Simulation summary

Pd8Sn2Sb (Immm) by r²SCAN => R(450 nm) 51 %, R(550 nm) 60 %, R(633 nm) 62 %, R(650 nm) 62 %